First-principles data

Within G0W0@r²SCAN, MgAl$_2$Te$_4$ in I$\bar{4}$ is found to have a calculated smallest vertical QP gap minus fundamental QP gap (G₀W₀ without e–h interaction) of 0.00 eV. KSnS$_3$ in P$\bar{1}$ was studied in G0W0@r²SCAN, where its calculated smallest vertical QP gap minus fundamental QP gap (G₀W₀ without e–h interaction) equals 0.15 eV. Within G0W0@r²SCAN, MgB2O4 in C2/c is found to have a calculated smallest vertical QP gap minus fundamental QP gap (G₀W₀ without e–h interaction) of 0.26 eV. Within G0W0@r²SCAN, Ba$_3$Sr$_4$O$_7$ in Immm is found to have a calculated smallest vertical QP gap minus fundamental QP gap (G₀W₀ without e–h interaction) of 0.02 eV. ZnBe$_3$Se$_4$ in I$\bar{4}$2m was studied in G0W0@r²SCAN, where its calculated smallest vertical QP gap minus fundamental QP gap (G₀W₀ without e–h interaction) equals 0.00 eV. Within G0W0@r²SCAN, MgSn$_2$O$_5$ in Cmcm is found to have a calculated smallest vertical QP gap minus fundamental QP gap (G₀W₀ without e–h interaction) of 0.16 eV. Within G0W0@r²SCAN, scheelite-type BaWO4 in I41/a is found to have a calculated smallest vertical QP gap minus fundamental QP gap (G₀W₀ without e–h interaction) of 0.06 eV. Within G0W0@r²SCAN, Sn$_5$W$_8$O$_{22}$ in P6$_3$/m is found to have a calculated smallest vertical QP gap minus fundamental QP gap (G₀W₀ without e–h interaction) of 0.06 eV. Within G0W0@r²SCAN, NbBO4 in I41/amd is found to have a calculated smallest vertical QP gap minus fundamental QP gap (G₀W₀ without e–h interaction) of 0.00 eV. Within G0W0@r²SCAN, La$_2$WO$_6$ in I$\bar{4}$2m is found to have a calculated smallest vertical QP gap minus fundamental QP gap (G₀W₀ without e–h interaction) of 0.16 eV. Zn$_3$BeTe$_4$ in P$\bar{4}$3m was studied in G0W0@r²SCAN, where its calculated smallest vertical QP gap minus fundamental QP gap (G₀W₀ without e–h interaction) equals 0.00 eV. Within G0W0@r²SCAN, orthorhombic distrontium germanide in Pnma is found to have a calculated smallest vertical QP gap minus fundamental QP gap (G₀W₀ without e–h interaction) of 0.00 eV.